First-principles data

- Ca2Zn3Se4Te (R3m): M06-SX calculated minimum direct band gap 1.480 eV
- Au2InSn2Sb (P-4m2): HISS volume per atom 25.0 Å³/atom